First-principles data

With DFT-PBE, we obtain for the (100) surface of α-cristobalite SiO2 in P41212 (7.5 Å film) a surface energy of 0.6 J m-2. Measurements on SiO2 (phase not stated) find a mean surface energy of 0.287 J/m² (surface free energy in vacuo).
Calculations on the (001) surface of rock-salt TaC in Fm-3m (13.3 Å film) with DFT-r2SCAN (remark: doubtful: it includes the strain energy of another functional's geometry) yield a surface energy of 1.5 J m-2. Measurements on TaC (phase not stated) find a mean surface energy of 1.29 J/m² (1373 K).